Negative charge carriers (e⁻) in monoclinic GeTa2O6 (No. 9) was studied in HSE06 with spin–orbit coupling, where its Seebeck coefficient at 900 K (doping 1e+18 per cm³) equals -787 μV/K, its Seebeck coefficient at 900 K (doping 1e+19 per cm³) equals -589 μV/K, its Seebeck coefficient at 900 K (doping 1e+20 per cm³) equals -390 μV/K and its Seebeck coefficient at 900 K (doping 1e+21 per cm³) equals -191 μV/K.

Within DFT-r2SCAN, monoclinic SrSc2Si3O10 (No. 11) (T/K = 600) is found to have a lattice thermal conductivity within one 100 nm grain (a) of 2.6 W/(m K), a lattice thermal conductivity within one 100 nm grain (b) of 2.5 W/(m K) and a lattice thermal conductivity within one 100 nm grain (c) of 2.6 W/(m K).

tetragonal Cd2OS (No. 122) was studied in r2SCAN with spin–orbit coupling (remark: The undoped crystal's own electrons and holes change the coefficient by 10 μV/K or more up to 10¹⁸ per cm³ at 600 K and up to 10¹⁹ at 900 K, and the second set's often at heavier doping and lower temperature too. Those values, of which some even have their sign reversed, hang on the gap, and on giving electrons and holes the same relaxation time. r2SCAN usually makes a gap too narrow. HSE06 gives these bands a gap of 1.33 eV), where its undoped Seebeck coefficient (a, 600 K) equals -466 μV/K, its undoped Seebeck coefficient (a, 900 K) equals -306 μV/K, its undoped Seebeck coefficient (c, 600 K) equals -430 μV/K and its undoped Seebeck coefficient (c, 900 K) equals -290 μV/K.

pentlandite-type Co8RuS8 was studied in DFT-r2SCAN, where its mean phonon frequency (Co) equals 238 cm-1, its mean phonon frequency (Ru) equals 190 cm-1 and its mean phonon frequency (S) equals 331 cm-1.

Within DFT-r2SCAN, orthorhombic Li3AlSiO5 (No. 33) is found to have a largest Pockels coefficient of 1.98 pm/V, a largest n3r of 8.47 pm/V and a largest n3r over the permittivity along the field of 1.26 pm/V.

orthorhombic Mg5Se4S (No. 71) was studied in DFT-r2SCAN, where its strongest Raman line equals 294 cm-1, its strongest Raman line percent of area equals 34, its strongest Raman line efficiency equals 12 ×10⁻⁹ per cm per sr, its total Raman efficiency equals 34 ×10⁻⁹ per cm per sr and its mean electronic permittivity equals 5.58.

cubic TiCoBi (No. 216) (T/K = 300) was studied in DFT-r2SCAN, where its lattice thermal conductivity equals 24 W/(m K), its isotopically pure lattice thermal conductivity equals 24 W/(m K), its lattice thermal conductivity in 100 nm grains equals 12 W/(m K), its lattice thermal diffusivity equals 11 mm²/s, its isochoric heat capacity equals 2.16 MJ/(m³ K) and its heat capacity weighted anharmonic linewidth percent of frequency equals 0.39.

Within DFT-r2SCAN, orthorhombic Y2Cu2O5 (No. 62) (T/K = 600) is found to have a lattice thermal conductivity (a) of 3.3 W/(m K), a lattice thermal conductivity (b) of 3.5 W/(m K) and a lattice thermal conductivity (c) of 3.3 W/(m K).

Within DFT-r2SCAN, triclinic ErMoO4Br (No. 2) is found to have a static dielectric constant of 10.

KVHSe2O7 (P21/m) was studied in r2SCAN+U and HSE06 (remark: has imaginary modes), where its electronic permittivity equals 3.17, its refractive index equals 1.78, its birefringence equals 0.198, its reflectance below the gap equals 0.079, its electronic polarisability equals 16.7 Å³ per formula unit and its highest polar longitudinal frequency equals 1488 cm-1.

Within r2SCAN with spin–orbit coupling, electrons in YTaO4 (P21/c) is found to have a highest power factor over relaxation time (300 K) of 9.9 ×10¹⁰ W/(m K² s), a highest power factor over relaxation time (600 K) of 21 ×10¹⁰ W/(m K² s) and a highest power factor over relaxation time (900 K) of 31 ×10¹⁰ W/(m K² s).

Within DFT-r2SCAN, trigonal TlRaIO6 (No. 149) (T/K = 600) is found to have a lattice thermal conductivity (a) of 1.1 W/(m K), a lattice thermal conductivity (b) of 1.1 W/(m K) and a lattice thermal conductivity (c) of 0.89 W/(m K).

SrAuScS3 (P21/m) was studied in DFT-r2SCAN (remark: may be too low, without LO-TO splitting), where its highest phonon frequency equals 350 cm-1.

Within r2SCAN with spin–orbit coupling, triclinic BOS (No. 1) (remark: The undoped crystal's own electrons and holes change the coefficient by 10 μV/K or more up to 10¹⁸ per cm³ at 900 K, and the second set's often at heavier doping and lower temperature too. Those values hang on the gap, and on giving electrons and holes the same relaxation time. r2SCAN usually makes a gap too narrow. HSE06 gives these bands a gap of 2.17 eV) is found to have a undoped conductivity over relaxation time (best conducting, 900 K) of 0.012 ×10¹⁸ per Ω m s, a undoped conductivity over relaxation time (second, 900 K) of 0.0016 ×10¹⁸ per Ω m s and a undoped conductivity over relaxation time (third, 900 K) of 0.00057 ×10¹⁸ per Ω m s.

tetragonal Mo2Si (No. 140) was studied in DFT-r2SCAN, where its phonon energy below which half of the resistivity at 77 K lies equals 18 meV.

Within r2SCAN+rVV10, Cs2CeBr4Cl2 (C2/m) (at 300 K) is found to have a median free path (heat carriers) of 3.4 nm, a median speed (heat carriers) of 1.2 km/s and a median lifetime (heat carriers) of 2.6 ps.